Computed values

We ran r2SCAN, for the best-conducting or the mean polarisation on Mg3AuGa2Al3 (P-62m) (remark: above a zero of ε1 at 2.52 eV that is too damped to count) and found that its lowest plasmon energy for the electric field along the most conductive direction or averaged over directions is 14.62 eV.
When AuInS2 (R-3m) is calculated with r2SCAN+rVV10, the bulk modulus is 72 GPa.
When Sn2SiSe4 (Pc) is calculated with r²SCAN, the ΔEf is -0.45 eV atom⁻¹.
We ran r2SCAN, of the electrons alone, at long wavelengths on yttrium phosphate (Cmcm) and found that its optical refractive index is 1.701 and its birefringence Δn is 0.040. Experimentally, YPO4 (xenotime) has a refractive index of 1.72 (at 589 nm, mineral). Experimentally, YPO4 (xenotime, I41/amd) has a size of the birefringence of 0.096.
We ran r2SCAN+rVV10 on Ca3In2P4 (Pnnm) and found that its electron DOS mass is 0.72 mₑ, its lightest principal electron mass is 0.16 mₑ, its m*e along the heaviest axis is 1.69 mₑ, its interband spacing to the next-higher band at the electron band edge is 0.08 eV, its density of states effective mass of holes mdh is 0.44 mₑ and its smallest principal effective mass of holes is 0.18 mₑ.
When AgAuO2 (C2/m) is calculated with HSE, the calculated Eg^dir is 1.89 eV, the density is 8.84 g/cm^3 and the decomposition energy (negative if stable) is 34 meV per atom.
When Li2NiMnO4 (C2/m) is calculated with r2SCAN+U, the ΔEf is -1.93 eV atom⁻¹.
We ran r²SCAN on RaVS3 (P6_3/mmc) and found that its net magnetic moment μ is 0.20 μ_B/atom.
When sodium bismuthate (Pnma) is calculated with r²SCAN, the bulk modulus is 104 GPa.
When NaRaF3 (P4/mbm) is calculated with r2SCAN+rVV10, the lowest optical phonon frequency ω_opt(Γ) is -5 cm^-1 and the frequency of the highest optical mode at the Γ point (LO–TO splitting included) is 445 cm^-1.
When mercury(I) oxide (C2/c) is calculated with evGW0, the calculated band-gap energy is 1.64 eV.
When BeGa2Se4 (I-42m) is calculated with r²SCAN, the average effective mass of the heavier carrier is 0.71 mₑ.